First-principles data

Q: What does HSE06 give for the N_O–N_O complex in zirconium silicate in #141 (charge -1, spin 1/2, about C1 symmetry, nucleus: Zr with 7 O at 2.12 to 2.35 Å and 1 N at 2.19 Å, 4.77 Å from the atom with the most spin) (remark: this charge is never the stable one; the isotropic part is numerically unsure by about 3 MHz; the isotropic part lacks core polarization)?
A: The isotropic component of the ⁹¹Zr hyperfine tensor is -10.8 MHz.

Task: estimate the DD-PBE0 on HSE06 geometries result for the Ta_Zr–Cl_O complex in monoclinic zirconium dioxide (charge +1, spin 1/2, on the O site with 3 Zr at a mean 2.09 Å, about C1 symmetry, nucleus: Zr with 7 O at 2.05 to 2.26 Å, 3.49 Å from the atom with the most spin) (remark: hardly checked against measurements for such a metal; the isotropic part is numerically unsure by about 3 MHz; the isotropic part lacks core polarization).
Answer: isotropic component of the ⁹¹Zr hyperfine tensor -8.03 MHz

Task: estimate the r²SCAN on HSE06 geometries result for the V_Hf–W_Hf complex in ordered Hf0.5Zr0.5O2 in #7 (polar orthorhombic phase, Hf and Zr in alternate (001) planes, charge -3, spin 1/2, about C1 symmetry, nucleus: Zr with 7 O at 2.04 to 2.27 Å, 3.49 Å from the atom with the most spin) (remark: hardly checked against measurements for such a metal; the isotropic part is numerically unsure by about 3 MHz; the isotropic part lacks core polarization; in a test radical the isotropic part was over 25% off the all-electron value).
Answer: isotropic component of the ⁹¹Zr hyperfine tensor -5.23 MHz

Q: What does HSE06 give for the Zr_Al–N_O complex in corundum (aluminum oxide) (charge -1, spin 1/2, about C1 symmetry, nucleus: Zr with 1 N at 2.06 Å and 5 O at 2.07 to 2.22 Å, part of the defect and with the most spin) (remark: hardly checked against measurements for such a metal; much of the isotropic part may be the PAW potential's error; the isotropic part is numerically unsure by about 3 MHz; the orbital term is left out, and may be large; the isotropic part lacks core polarization)?
A: The isotropic component of the ⁹¹Zr hyperfine tensor is 137 MHz.